Relaxed structures from a DFT study of the reaction Si-H* + Ta(NtBu)(NEt2)3 → Si-Ta(NtBu)(NEt2)2* + HNEt2 (ligand exchange on a hydrogen-ended surface) on Si(100)-(2×1), with one H on each dimer atom

They can include metastable forms, forms that only their symmetry keeps from distorting, and reference structures, such as a clean host or a free molecule. Many lattices were held, and may come from another functional. Learned potentials proposed many of the starting structures, and made any amorphous part.

A slab (16 C, 63 H, 4 N, 56 Si and 1 Ta atoms), relaxed in r2SCAN+rVV10 with the first 32 atoms held:
140
Lattice="10.8715 0 0 0 10.8715 0 0 0 32.5" pbc="T T F"
H 0.806 0.806 6.005
H 6.239 0.804 6
H 1.912 1.912 6.005
H 7.35 1.914 6
H 3.524 3.524 6.005
H 8.957 3.522 6
H 4.63 4.63 6.005
H 10.068 4.632 6
H 0.804 6.239 6
H 6.242 6.242 6.005
H 7.348 7.348 6.005
H 1.914 7.35 6
H 3.522 8.957 6
H 8.959 8.959 6.005
H 4.632 10.068 6
H 10.066 10.066 6.005
Si 0 0 6.928
Si 5.436 0 6.928
Si 2.718 2.718 6.928
Si 8.154 2.718 6.928
Si 0 5.436 6.928
Si 5.436 5.436 6.928
Si 2.718 8.154 6.928
Si 8.154 8.154 6.928
Si 4.077 1.359 8.287
Si 9.513 1.359 8.287
Si 1.359 4.077 8.287
Si 6.795 4.077 8.287
Si 4.077 6.795 8.287
Si 9.513 6.795 8.287
Si 1.359 9.513 8.287
Si 6.795 9.513 8.287
Si 8.129 0.023 9.643
Si 5.461 2.693 9.64
Si 10.85 2.741 9.642
Si 8.176 5.411 9.64
Si 2.693 5.459 9.641
Si 0.02 8.134 9.641
Si 5.413 8.179 9.641
Si 2.741 10.85 9.641
Si 1.361 1.36 10.915
Si 4.078 4.075 10.908
Si 6.796 6.795 10.908
Si 9.509 9.514 10.917
Si 6.793 1.358 11.085
Si 9.508 4.071 11.079
Si 1.357 6.798 11.076
Si 4.082 9.521 11.079
Si 10.865 0.01 12.226
Si 2.728 2.715 12.228
Si 5.432 5.439 12.216
Si 8.149 8.151 12.229
Si 5.437 0.004 12.494
Si 8.15 2.714 12.486
Si 10.865 5.436 12.468
Si 2.718 8.164 12.466
Si 9.581 1.277 13.735
Si 4.004 1.443 13.742
Si 1.433 4.006 13.696
Si 6.712 4.159 13.71
Si 4.148 6.726 13.7
Si 9.436 6.866 13.716
Si 6.874 9.433 13.727
Si 1.284 9.597 13.702
Si 2.2 0.512 14.935
Si 0.507 2.227 14.921
Si 4.912 3.266 14.937
Si 3.204 4.952 14.919
Si 7.642 5.94 14.932
Si 5.934 7.639 14.93
Si 10.382 8.651 14.919
Si 8.677 10.336 14.945
H 2.555 0.12 16.33
H 0.15 2.654 16.303
H 2.826 5.327 16.316
H 8.011 5.543 16.323
H 5.526 7.997 16.32
H 10.778 8.283 16.308
H 5.284 2.969 16.35
H 8.318 10.633 16.358
H 6.047 0.837 16.566
H 7.886 2.091 16.907
H 8 7.894 17.295
H 5.801 10.177 17.402
C 5.676 0.387 17.491
H 9.463 1.614 17.515
H 4.605 0.603 17.558
C 8.466 1.933 17.834
H 9.08 4.005 17.967
H 1.152 1.436 18.054
H 9.948 6.902 18.251
H 6.311 6.516 18.442
C 7.791 8.094 18.363
H 7.029 8.887 18.358
N 7.87 0.86 18.622
C 8.584 3.252 18.589
H 1.828 9.953 18.601
C 6.412 0.939 18.71
H 0.15 8.221 18.694
H 6.105 1.984 18.878
H 7.603 3.645 18.871
H 7.916 6.015 18.976
C 7.2 6.839 18.995
C 10.121 7.683 19.006
N 8.989 8.607 19.008
C 1.366 1.73 19.084
H 2.411 2.056 19.139
H 0.724 2.577 19.34
H 9.172 3.11 19.501
H 6.076 0.393 19.602
C 2.022 10.254 19.634
H 3.076 10.54 19.718
Ta 8.92 10.456 19.773
N 10.606 0.143 19.926
C 1.108 0.551 20.028
H 6.918 7.019 20.036
H 0.364 6.359 20.313
H 1.841 9.393 20.285
C 10.381 7.042 20.364
H 9.511 6.484 20.719
H 6.6 9.337 20.692
H 10.607 7.818 21.103
C 1.407 0.967 21.473
H 2.452 1.274 21.582
N 8.149 10.391 21.607
C 6.908 9.63 21.709
H 0.767 1.804 21.766
H 5.611 0.49 21.88
H 1.216 0.132 22.153
H 7.069 8.678 22.24
H 4.826 9.817 22.274
C 5.755 10.389 22.36
H 9.581 0.588 22.637
C 8.728 10.818 22.873
H 9.911 9.042 23.227
H 8.011 0.572 23.425
H 5.94 10.562 23.422
C 9.189 9.668 23.76
H 8.358 9.032 24.076
H 9.669 10.054 24.664

A slab (16 C, 63 H, 4 N, 56 Si and 1 Ta atoms), relaxed in r2SCAN+rVV10 with the first 32 atoms held:
140
Lattice="10.8715 0 0 0 10.8715 0 0 0 32.5" pbc="T T F"
H 0.806 0.806 6.005
H 6.239 0.804 6
H 1.912 1.912 6.005
H 7.35 1.914 6
H 3.524 3.524 6.005
H 8.957 3.522 6
H 4.63 4.63 6.005
H 10.068 4.632 6
H 0.804 6.239 6
H 6.242 6.242 6.005
H 7.348 7.348 6.005
H 1.914 7.35 6
H 3.522 8.957 6
H 8.959 8.959 6.005
H 4.632 10.068 6
H 10.066 10.066 6.005
Si 0 0 6.928
Si 5.436 0 6.928
Si 2.718 2.718 6.928
Si 8.154 2.718 6.928
Si 0 5.436 6.928
Si 5.436 5.436 6.928
Si 2.718 8.154 6.928
Si 8.154 8.154 6.928
Si 4.077 1.359 8.287
Si 9.513 1.359 8.287
Si 1.359 4.077 8.287
Si 6.795 4.077 8.287
Si 4.077 6.795 8.287
Si 9.513 6.795 8.287
Si 1.359 9.513 8.287
Si 6.795 9.513 8.287
Si 8.131 0.021 9.643
Si 5.464 2.69 9.639
Si 10.848 2.743 9.642
Si 8.177 5.409 9.643
Si 2.691 5.462 9.638
Si 0.017 8.137 9.641
Si 5.413 8.177 9.643
Si 2.745 10.848 9.642
Si 1.355 1.355 10.909
Si 4.078 4.075 10.898
Si 6.801 6.8 10.912
Si 9.51 9.515 10.923
Si 6.796 1.355 11.084
Si 9.508 4.071 11.086
Si 1.353 6.8 11.074
Si 4.083 9.516 11.086
Si 10.857 0.017 12.233
Si 2.722 2.716 12.208
Si 5.43 5.438 12.208
Si 8.144 8.164 12.239
Si 8.168 2.692 12.491
Si 10.86 5.448 12.473
Si 2.704 8.165 12.473
Si 5.458 10.856 12.495
Si 4.002 1.428 13.704
Si 1.431 4.003 13.683
Si 6.715 4.146 13.689
Si 4.146 6.726 13.695
Si 9.44 6.895 13.727
Si 1.254 9.589 13.714
Si 9.543 1.215 13.762
Si 6.939 9.477 13.759
Si 2.2 0.512 14.908
Si 0.496 2.215 14.886
Si 4.907 3.244 14.895
Si 3.208 4.941 14.905
Si 7.634 5.938 14.898
Si 5.938 7.662 14.896
Si 10.302 8.731 14.942
Si 8.587 10.433 15.184
H 2.579 0.146 16.313
H 0.209 2.651 16.291
H 5.261 2.901 16.31
H 2.836 5.305 16.31
H 7.998 5.517 16.293
H 5.528 7.994 16.303
H 10.789 8.279 16.286
H 5.726 10.638 17.04
H 8.388 2.63 17.102
H 8.004 0.383 17.205
H 8.004 7.776 17.158
H 9.786 1.742 17.697
H 6.319 2.128 17.773
C 5.54 0.156 18.046
C 8.789 2.09 17.97
H 4.525 0.562 18.058
H 9.907 6.644 18.1
N 7.946 0.873 18.171
H 1.271 1.275 18.162
C 7.794 7.96 18.221
H 7.097 8.822 18.2
H 6.168 6.547 18.281
C 6.522 1.254 18.402
H 0.165 7.879 18.623
H 1.763 9.706 18.557
H 7.726 5.868 18.747
C 7.092 6.755 18.828
H 5.561 10.192 18.753
C 10.101 7.381 18.891
N 9.027 8.37 18.886
H 9.525 3.825 18.975
C 1.401 1.466 19.23
C 8.845 2.994 19.182
H 6.409 1.563 19.445
H 2.448 1.737 19.401
H 7.868 3.42 19.426
H 0.777 2.319 19.511
Ta 8.87 10.228 19.477
C 1.91 9.921 19.619
H 2.967 10.157 19.778
N 10.519 10.764 19.822
H 6.857 6.913 19.884
C 1.031 0.227 20.052
H 9.224 2.458 20.06
H 0.209 5.967 20.204
C 10.26 6.691 20.239
H 1.663 9.025 20.196
H 6.481 9.045 20.415
H 9.347 6.165 20.532
H 10.487 7.429 21.014
H 5.255 0.246 21.184
N 7.897 10.362 21.199
C 6.711 9.521 21.378
C 1.239 0.511 21.544
H 2.291 0.732 21.746
C 5.474 10.278 21.85
H 0.642 1.372 21.858
H 4.608 9.611 21.857
H 9.205 0.788 22.138
H 6.926 8.691 22.067
H 0.943 10.516 22.144
C 8.37 0.143 22.418
H 7.584 0.801 22.815
H 5.599 10.669 22.862
H 9.582 9.363 23.107
C 8.822 10.043 23.502
H 7.996 9.444 23.893
H 9.255 10.593 24.342

A slab (16 C, 63 H, 4 N, 56 Si and 1 Ta atoms), relaxed in r2SCAN+rVV10 with the first 32 atoms held:
140
Lattice="10.8715 0 0 0 10.8715 0 0 0 32.5" pbc="T T F"
H 0.806 0.806 6.005
H 6.239 0.804 6
H 1.912 1.912 6.005
H 7.35 1.914 6
H 3.524 3.524 6.005
H 8.957 3.522 6
H 4.63 4.63 6.005
H 10.068 4.632 6
H 0.804 6.239 6
H 6.242 6.242 6.005
H 7.348 7.348 6.005
H 1.914 7.35 6
H 3.522 8.957 6
H 8.959 8.959 6.005
H 4.632 10.068 6
H 10.066 10.066 6.005
Si 0 0 6.928
Si 5.436 0 6.928
Si 2.718 2.718 6.928
Si 8.154 2.718 6.928
Si 0 5.436 6.928
Si 5.436 5.436 6.928
Si 2.718 8.154 6.928
Si 8.154 8.154 6.928
Si 4.077 1.359 8.287
Si 9.513 1.359 8.287
Si 1.359 4.077 8.287
Si 6.795 4.077 8.287
Si 4.077 6.795 8.287
Si 9.513 6.795 8.287
Si 1.359 9.513 8.287
Si 6.795 9.513 8.287
Si 8.131 0.019 9.639
Si 5.469 2.682 9.637
Si 10.849 2.74 9.64
Si 2.688 5.462 9.63
Si 0.014 8.137 9.639
Si 5.415 8.181 9.64
Si 8.177 5.413 9.652
Si 2.745 10.849 9.653
Si 1.341 1.351 10.921
Si 4.074 4.069 10.877
Si 6.808 6.822 10.921
Si 9.506 9.516 10.921
Si 6.801 1.344 11.087
Si 9.509 4.058 11.088
Si 1.351 6.798 11.063
Si 4.101 9.52 11.092
Si 10.838 0.008 12.249
Si 2.721 2.718 12.198
Si 5.426 5.437 12.172
Si 8.148 8.191 12.268
Si 2.707 8.165 12.448
Si 8.175 2.666 12.497
Si 10.862 5.443 12.461
Si 5.484 10.85 12.524
Si 6.713 4.141 13.638
Si 4.005 1.432 13.688
Si 1.431 4.004 13.675
Si 4.139 6.719 13.653
Si 9.447 6.885 13.715
Si 1.268 9.582 13.695
Si 9.539 1.194 13.818
Si 6.962 9.484 13.848
Si 2.207 0.508 14.886
Si 0.504 2.215 14.88
Si 4.908 3.265 14.852
Si 3.207 4.95 14.887
Si 7.624 5.92 14.853
Si 5.915 7.634 14.875
Si 10.373 8.67 14.952
Si 8.683 10.374 15.328
H 7.993 5.478 16.23
H 2.602 0.125 16.274
H 0.193 2.65 16.272
H 5.305 2.957 16.253
H 2.858 5.314 16.297
H 5.444 7.923 16.265
H 0.042 8.178 16.253
H 5.195 0.698 16.765
H 7.39 1.353 16.799
H 8.019 7.616 16.784
H 9.208 2.67 17.184
H 7.711 3.612 17.261
H 7.007 8.751 17.619
H 1.51 1.593 17.716
N 7.534 1.58 17.786
C 8.309 2.851 17.78
C 7.764 7.963 17.797
C 5.255 0.672 17.858
H 6.24 6.459 18.021
H 5.799 2.738 18.121
H 9.911 6.734 18.122
H 1.69 9.938 18.117
H 4.241 0.816 18.239
H 5.58 10.541 18.15
C 6.186 1.744 18.381
H 0.09 8.098 18.438
N 8.937 8.568 18.399
Ta 8.726 10.53 18.481
H 7.814 5.976 18.646
C 7.121 6.815 18.562
C 10.012 7.645 18.73
C 1.362 1.765 18.782
N 10.334 0.239 18.943
H 0.69 2.618 18.902
H 9.272 4.255 19.074
H 2.327 2.023 19.232
C 8.686 3.336 19.162
C 1.694 10.186 19.181
C 0.784 0.518 19.457
H 6.284 1.687 19.466
H 2.722 10.409 19.484
H 6.822 7.11 19.57
H 6.337 9.211 19.571
H 9.3 2.595 19.676
H 1.355 9.315 19.748
H 7.809 3.557 19.777
C 10.058 7.294 20.212
N 7.707 10.644 20.224
H 0.025 6.622 20.423
H 9.136 6.811 20.544
C 6.642 9.687 20.507
H 4.968 0.208 20.562
H 10.19 8.206 20.804
C 0.726 0.755 20.971
H 8.945 1.165 21.12
H 7.027 8.866 21.137
H 0.162 1.661 21.208
C 5.392 10.27 21.162
H 4.631 9.49 21.261
C 8.104 0.535 21.402
H 1.74 0.877 21.364
H 0.259 10.779 21.477
H 7.295 1.222 21.708
H 5.595 10.662 22.161
H 9.25 9.809 22.312
C 8.504 10.553 22.603
H 7.655 10.021 23.039
H 8.935 0.313 23.384

A slab (16 C, 63 H, 4 N, 56 Si and 1 Ta atoms), relaxed in r2SCAN+rVV10 with the first 32 atoms held:
140
Lattice="10.8715 0 0 0 10.8715 0 0 0 32.5" pbc="T T F"
H 0.806 0.806 6.005
H 6.239 0.804 6
H 1.912 1.912 6.005
H 7.35 1.914 6
H 3.524 3.524 6.005
H 8.957 3.522 6
H 4.63 4.63 6.005
H 10.068 4.632 6
H 0.804 6.239 6
H 6.242 6.242 6.005
H 7.348 7.348 6.005
H 1.914 7.35 6
H 3.522 8.957 6
H 8.959 8.959 6.005
H 4.632 10.068 6
H 10.066 10.066 6.005
Si 0 0 6.928
Si 5.436 0 6.928
Si 2.718 2.718 6.928
Si 8.154 2.718 6.928
Si 0 5.436 6.928
Si 5.436 5.436 6.928
Si 2.718 8.154 6.928
Si 8.154 8.154 6.928
Si 4.077 1.359 8.287
Si 9.513 1.359 8.287
Si 1.359 4.077 8.287
Si 6.795 4.077 8.287
Si 4.077 6.795 8.287
Si 9.513 6.795 8.287
Si 1.359 9.513 8.287
Si 6.795 9.513 8.287
Si 8.13 0.023 9.641
Si 5.461 2.694 9.641
Si 10.848 2.741 9.642
Si 8.177 5.41 9.641
Si 2.693 5.458 9.639
Si 0.022 8.132 9.641
Si 5.413 8.179 9.64
Si 2.739 10.851 9.642
Si 1.356 1.36 10.917
Si 4.076 4.076 10.909
Si 6.795 6.795 10.908
Si 9.512 9.515 10.913
Si 6.799 1.361 11.082
Si 9.509 4.071 11.083
Si 1.355 6.792 11.077
Si 4.079 9.517 11.077
Si 10.861 0.008 12.232
Si 2.722 2.717 12.227
Si 5.433 5.439 12.219
Si 8.156 8.149 12.221
Si 5.441 0.004 12.479
Si 8.155 2.713 12.494
Si 10.867 5.43 12.478
Si 2.716 8.156 12.465
Si 4.007 1.438 13.722
Si 1.433 3.997 13.714
Si 6.712 4.159 13.713
Si 4.149 6.725 13.704
Si 9.433 6.865 13.717
Si 6.878 9.434 13.708
Si 1.28 9.587 13.699
Si 9.587 1.278 13.751
Si 2.217 0.493 14.919
Si 0.525 2.205 14.947
Si 4.913 3.252 14.928
Si 3.212 4.946 14.925
Si 7.633 5.947 14.931
Si 5.934 7.656 14.92
Si 10.375 8.65 14.926
Si 8.662 10.34 14.95
H 2.601 0.078 16.298
H 0.193 2.593 16.348
H 5.281 2.927 16.335
H 2.842 5.322 16.322
H 7.997 5.56 16.324
H 5.546 8.059 16.302
H 10.783 8.265 16.308
H 8.268 10.668 16.35
H 7.634 2.293 16.579
H 5.818 0.898 17.082
H 8.603 3.506 17.427
H 9.053 1.789 17.512
C 8.21 2.485 17.49
H 7.752 7.689 17.459
H 0.091 10.842 17.767
H 8.97 8.856 17.93
H 3.546 1.125 17.983
H 9.956 6.624 18.001
C 5.654 0.646 18.145
H 5.499 10.431 18.165
H 6.15 6.334 18.308
C 8.352 8.038 18.316
H 1.672 10.523 18.513
C 4.391 1.343 18.643
H 4.982 7.636 18.569
H 0.377 9.313 18.622
C 0.592 10.386 18.629
C 7.366 2.308 18.746
H 4.509 2.43 18.67
H 6.536 3.031 18.737
C 9.259 6.911 18.794
N 6.849 0.953 18.927
H 10.78 2.136 19.074
H 8.693 6.017 19.071
C 5.631 6.917 19.076
N 7.479 8.594 19.345
H 7.98 2.562 19.618
H 5.002 6.227 19.646
H 4.134 1.009 19.652
H 9.839 7.234 19.665
H 1.481 1.83 19.839
C 0.092 0.15 19.931
C 0.403 1.653 19.922
C 6.609 7.624 20.007
Ta 7.8 10.445 20.036
N 9.549 10.818 20.054
H 7.211 6.87 20.538
H 0.04 2.119 20.842
H 6.044 8.15 20.785
H 1.887 10.491 21.047
H 0.58 9.289 21.143
H 5.225 10.313 21.123
C 0.802 10.359 21.12
H 5.482 1.859 21.633
N 7.154 10.56 21.905
C 5.704 10.63 22.064
H 0.46 10.802 22.059
C 5.197 1.152 22.418
H 4.107 1.159 22.516
H 5.373 9.898 22.817
H 8.772 8.575 22.895
H 8.861 0.176 22.992
C 7.909 10.535 23.152
H 5.622 1.5 23.362
C 8.17 9.112 23.634
H 7.234 8.562 23.771
H 7.369 0.226 23.927
H 8.707 9.109 24.588

A slab (16 C, 63 H, 4 N, 56 Si and 1 Ta atoms), relaxed in r2SCAN+rVV10 with the first 32 atoms held:
140
Lattice="10.8715 0 0 0 10.8715 0 0 0 32.5" pbc="T T F"
H 0.806 0.806 6.005
H 6.239 0.804 6
H 1.912 1.912 6.005
H 7.35 1.914 6
H 3.524 3.524 6.005
H 8.957 3.522 6
H 4.63 4.63 6.005
H 10.068 4.632 6
H 0.804 6.239 6
H 6.242 6.242 6.005
H 7.348 7.348 6.005
H 1.914 7.35 6
H 3.522 8.957 6
H 8.959 8.959 6.005
H 4.632 10.068 6
H 10.066 10.066 6.005
Si 0 0 6.928
Si 5.436 0 6.928
Si 2.718 2.718 6.928
Si 8.154 2.718 6.928
Si 0 5.436 6.928
Si 5.436 5.436 6.928
Si 2.718 8.154 6.928
Si 8.154 8.154 6.928
Si 4.077 1.359 8.287
Si 9.513 1.359 8.287
Si 1.359 4.077 8.287
Si 6.795 4.077 8.287
Si 4.077 6.795 8.287
Si 9.513 6.795 8.287
Si 1.359 9.513 8.287
Si 6.795 9.513 8.287
Si 8.13 0.022 9.641
Si 5.461 2.693 9.642
Si 10.849 2.741 9.641
Si 8.177 5.41 9.641
Si 2.693 5.458 9.639
Si 0.022 8.132 9.642
Si 5.413 8.179 9.639
Si 2.74 10.85 9.642
Si 1.357 1.361 10.916
Si 4.076 4.076 10.909
Si 6.796 6.796 10.908
Si 9.511 9.514 10.916
Si 6.799 1.358 11.083
Si 9.51 4.071 11.082
Si 1.357 6.792 11.078
Si 4.081 9.517 11.078
Si 10.861 0.009 12.23
Si 2.723 2.716 12.227
Si 5.432 5.441 12.216
Si 8.155 8.148 12.227
Si 5.443 0 12.483
Si 8.157 2.711 12.491
Si 10.868 5.43 12.478
Si 2.719 8.156 12.465
Si 4.008 1.436 13.723
Si 1.434 3.996 13.713
Si 6.712 4.158 13.705
Si 4.152 6.725 13.707
Si 9.435 6.864 13.72
Si 6.879 9.431 13.72
Si 1.282 9.588 13.695
Si 9.588 1.278 13.75
Si 2.217 0.492 14.921
Si 0.525 2.206 14.947
Si 4.916 3.252 14.924
Si 3.213 4.944 14.922
Si 7.637 5.937 14.932
Si 5.938 7.647 14.934
Si 10.381 8.651 14.924
Si 8.666 10.34 14.955
H 2.6 0.075 16.299
H 0.191 2.594 16.348
H 5.29 2.932 16.329
H 2.843 5.318 16.321
H 8.002 5.53 16.319
H 5.549 8.037 16.323
H 10.803 8.267 16.301
H 8.275 10.671 16.355
H 7.661 2.339 16.659
H 5.854 0.954 17.082
H 8.013 7.689 17.312
H 9.071 1.755 17.559
C 8.246 2.472 17.576
H 8.664 3.484 17.56
H 0.103 0.063 17.802
H 9.13 8.89 17.946
H 3.569 1.2 17.96
C 5.663 0.666 18.13
H 10.162 6.665 18.077
H 5.48 10.455 18.103
C 8.501 8.044 18.237
H 6.124 7.092 18.467
H 0.473 9.365 18.545
C 4.411 1.379 18.634
C 0.612 10.446 18.641
H 1.682 10.663 18.569
H 4.556 2.461 18.694
C 7.403 2.258 18.827
C 9.386 6.938 18.799
N 6.847 0.912 18.948
H 6.593 3.003 18.858
H 8.818 6.032 19.027
N 7.471 8.529 19.155
H 10.669 2.113 19.281
C 6.465 7.511 19.429
H 4.136 1.023 19.632
H 8.026 2.452 19.707
H 9.874 7.28 19.718
H 4.786 8.864 19.678
C 0.042 0.07 19.976
H 6.904 6.669 19.988
Ta 7.752 10.337 19.995
N 9.507 10.666 20.032
C 0.282 1.58 20.104
H 1.353 1.809 20.08
C 5.272 8.034 20.204
H 4.526 7.245 20.333
H 10.737 1.951 21.046
H 0.577 9.134 21.051
C 0.751 10.211 21.125
H 1.831 10.394 21.096
H 5.572 8.379 21.197
H 5.131 10.67 21.305
H 5.967 2.1 21.627
N 7.137 10.485 21.883
H 0.365 10.554 22.088
C 5.766 0.026 22.171
C 5.643 1.511 22.49
H 8.831 8.428 22.494
H 4.608 1.779 22.725
H 8.913 0.007 22.936
H 5.363 10.293 23
C 7.978 10.323 23.071
H 6.267 1.786 23.344
C 8.294 8.858 23.345
H 7.375 8.283 23.491
H 7.47 10.761 23.94
H 8.917 8.747 24.238

A slab (16 C, 63 H, 4 N, 56 Si and 1 Ta atoms), relaxed in r2SCAN+rVV10 with the first 32 atoms held:
140
Lattice="10.8715 0 0 0 10.8715 0 0 0 32.5" pbc="T T F"
H 0.806 0.806 6.005
H 6.239 0.804 6
H 1.912 1.912 6.005
H 7.35 1.914 6
H 3.524 3.524 6.005
H 8.957 3.522 6
H 4.63 4.63 6.005
H 10.068 4.632 6
H 0.804 6.239 6
H 6.242 6.242 6.005
H 7.348 7.348 6.005
H 1.914 7.35 6
H 3.522 8.957 6
H 8.959 8.959 6.005
H 4.632 10.068 6
H 10.066 10.066 6.005
Si 0 0 6.928
Si 5.436 0 6.928
Si 2.718 2.718 6.928
Si 8.154 2.718 6.928
Si 0 5.436 6.928
Si 5.436 5.436 6.928
Si 2.718 8.154 6.928
Si 8.154 8.154 6.928
Si 4.077 1.359 8.287
Si 9.513 1.359 8.287
Si 1.359 4.077 8.287
Si 6.795 4.077 8.287
Si 4.077 6.795 8.287
Si 9.513 6.795 8.287
Si 1.359 9.513 8.287
Si 6.795 9.513 8.287
Si 8.128 0.024 9.641
Si 5.461 2.692 9.642
Si 10.849 2.74 9.641
Si 8.177 5.411 9.641
Si 2.695 5.457 9.639
Si 0.02 8.132 9.641
Si 5.414 8.178 9.64
Si 2.743 10.849 9.642
Si 1.361 1.36 10.914
Si 4.078 4.073 10.91
Si 6.796 6.795 10.911
Si 9.507 9.514 10.914
Si 6.796 1.357 11.086
Si 9.508 4.069 11.08
Si 1.358 6.793 11.074
Si 4.085 9.519 11.08
Si 10.865 0.007 12.222
Si 2.725 2.715 12.229
Si 5.437 5.433 12.22
Si 8.149 8.154 12.229
Si 5.443 0.002 12.495
Si 8.153 2.71 12.491
Si 10.869 5.43 12.469
Si 2.722 8.157 12.461
Si 9.587 1.273 13.736
Si 4.006 1.441 13.736
Si 1.432 3.999 13.707
Si 6.714 4.154 13.718
Si 4.151 6.722 13.699
Si 9.44 6.865 13.706
Si 6.879 9.434 13.737
Si 1.286 9.589 13.69
Si 2.205 0.498 14.921
Si 0.513 2.211 14.932
Si 4.909 3.26 14.94
Si 3.206 4.951 14.921
Si 7.648 5.944 14.924
Si 5.938 7.634 14.929
Si 10.39 8.644 14.912
Si 8.689 10.333 14.95
H 2.558 0.086 16.307
H 0.164 2.609 16.329
H 2.831 5.332 16.316
H 8.022 5.578 16.32
H 5.54 7.963 16.33
H 10.789 8.268 16.298
H 5.949 0.771 16.416
H 5.27 2.95 16.354
H 8.351 10.643 16.366
H 7.694 2.083 16.807
H 5.948 10.054 17.176
H 4.54 0.247 17.342
C 5.633 0.219 17.306
H 8.124 7.965 17.442
H 9.256 1.825 17.567
C 8.204 2.032 17.786
H 8.581 4.156 17.888
H 1.246 0.986 18.113
H 10.184 7.221 18.395
C 8.094 3.38 18.485
C 7.906 8.168 18.508
H 7.06 8.873 18.495
C 6.224 0.822 18.576
N 7.68 0.923 18.573
H 7.054 3.684 18.633
H 6.607 6.443 18.647
H 5.773 1.811 18.759
H 0.231 8.674 18.767
C 1.692 0.706 19.072
H 2.678 1.18 19.149
C 10.28 8.042 19.121
N 9.047 8.825 19.128
H 1.826 10.492 19.083
H 0.205 2.991 19.228
H 8.26 6.132 19.176
C 7.46 6.875 19.18
H 5.912 0.203 19.43
H 8.583 3.336 19.463
Ta 8.756 10.671 19.842
N 10.359 0.541 20.059
C 0.777 1.149 20.219
C 0.627 2.675 20.186
H 7.171 7.054 20.22
H 1.597 3.166 20.317
H 0.704 6.904 20.44
C 10.644 7.478 20.49
H 6.539 9.279 20.786
H 9.855 6.827 20.875
H 10.828 3.008 20.983
H 10.783 8.296 21.203
H 5.223 0.403 21.629
C 1.384 0.717 21.56
H 1.488 10.5 21.592
N 7.887 10.621 21.638
H 2.372 1.166 21.705
C 6.739 9.73 21.771
H 4.62 9.713 22.219
C 5.462 10.411 22.255
H 0.737 1.023 22.387
H 6.974 8.877 22.428
H 9.06 1.136 22.627
C 8.382 0.318 22.885
H 9.972 9.769 23.223
H 5.556 10.759 23.286
H 7.554 0.77 23.451
C 9.117 10.185 23.764
H 8.47 9.357 24.068
H 9.486 10.666 24.675

A slab (16 C, 63 H, 4 N, 56 Si and 1 Ta atoms), relaxed in r2SCAN+rVV10 with the first 32 atoms held:
140
Lattice="10.8715 0 0 0 10.8715 0 0 0 32.5" pbc="T T F"
H 0.806 0.806 6.006
H 6.239 0.804 6
H 1.912 1.912 6.006
H 7.35 1.914 6
H 3.524 3.524 6.006
H 8.957 3.522 6
H 4.63 4.63 6.006
H 10.068 4.632 6
H 0.804 6.239 6
H 6.242 6.242 6.006
H 7.348 7.348 6.006
H 1.914 7.35 6
H 3.522 8.957 6
H 8.959 8.959 6.006
H 4.632 10.068 6
H 10.066 10.066 6.006
Si 0 0 6.928
Si 5.436 0 6.928
Si 2.718 2.718 6.928
Si 8.154 2.718 6.928
Si 0 5.436 6.928
Si 5.436 5.436 6.928
Si 2.718 8.154 6.928
Si 8.154 8.154 6.928
Si 4.077 1.359 8.287
Si 9.513 1.359 8.287
Si 1.359 4.077 8.287
Si 6.795 4.077 8.287
Si 4.077 6.795 8.287
Si 9.513 6.795 8.287
Si 1.359 9.513 8.287
Si 6.795 9.513 8.287
Si 8.131 0.023 9.642
Si 5.462 2.693 9.641
Si 10.848 2.742 9.641
Si 8.178 5.41 9.642
Si 2.695 5.459 9.64
Si 0.023 8.133 9.642
Si 5.415 8.176 9.642
Si 2.739 10.85 9.643
Si 1.355 1.36 10.915
Si 4.078 4.074 10.908
Si 6.797 6.792 10.912
Si 9.514 9.516 10.917
Si 6.797 1.358 11.083
Si 9.51 4.072 11.083
Si 1.36 6.797 11.077
Si 4.08 9.515 11.078
Si 10.865 0.009 12.237
Si 2.721 2.715 12.222
Si 5.435 5.431 12.222
Si 8.159 8.149 12.224
Si 5.439 -0.001 12.482
Si 8.154 2.711 12.491
Si 0 5.436 12.472
Si 2.719 8.159 12.474
Si 4.001 1.435 13.72
Si 1.438 4.004 13.703
Si 6.714 4.149 13.717
Si 4.151 6.718 13.707
Si 9.444 6.869 13.717
Si 6.879 9.432 13.713
Si 1.284 9.595 13.713
Si 9.583 1.278 13.75
Si 2.208 0.512 14.937
Si 0.518 2.225 14.934
Si 4.914 3.235 14.93
Si 3.218 4.937 14.928
Si 7.648 5.938 14.921
Si 5.949 7.637 14.914
Si 10.381 8.654 14.934
Si 8.661 10.339 14.956
H 2.569 0.142 16.338
H 0.184 2.635 16.331
H 5.258 2.868 16.331
H 2.84 5.312 16.324
H 8.011 5.563 16.315
H 5.575 7.995 16.309
H 10.801 8.28 16.314
H 8.25 10.664 16.352
H 8.686 2.329 16.762
H 7.067 1.883 17.331
H 4.892 0.189 17.364
H 3.717 8.862 17.423
H 10.168 0.81 17.517
C 7.936 2.512 17.538
H 7.632 3.562 17.465
H 8.743 7.782 17.622
H 6.004 9.75 17.707
C 5.163 10.313 18.13
H 3.683 1.836 18.258
H 9.304 6.239 18.301
H 6.378 7.235 18.343
C 3.99 9.366 18.356
H 10.067 10.172 18.413
C 10.077 0.388 18.531
C 9.115 7.294 18.529
H 3.101 9.895 18.708
H 1.345 0.528 18.831
H 5.073 2.755 18.85
H 10.062 7.765 18.807
C 8.476 2.2 18.929
N 8.809 0.79 19.126
H 6.92 5.705 19.064
H 4.253 8.606 19.097
C 4.213 2.153 19.161
H 9.347 2.837 19.151
N 5.639 0.101 19.342
C 6.774 6.775 19.253
C 0.422 0.8 19.353
H 0.45 1.881 19.522
H 7.71 2.493 19.664
H 3.533 2.79 19.734
C 8.092 7.446 19.659
N 7.874 8.841 19.907
C 4.662 0.962 20.002
H 6.032 6.892 20.048
Ta 7.45 10.565 20.105
H 0.411 0.302 20.327
H 3.777 0.382 20.31
H 8.834 5.714 20.753
H 5.108 1.327 20.935
C 8.632 6.776 20.929
H 9.56 7.26 21.248
H 7.08 2.11 21.682
H 7.902 6.86 21.739
H 9.547 1.92 21.868
N 7.489 0.081 22.052
C 7.523 1.481 22.47
C 8.928 1.993 22.767
H 8.004 9.086 22.815
H 5.528 9.219 22.898
H 8.903 3.037 23.093
C 7.522 10.004 23.162
H 6.87 1.62 23.344
H 9.405 1.403 23.554
C 6.128 9.681 23.688
H 8.145 10.403 23.976
H 5.609 10.584 24.021
H 6.178 8.99 24.535
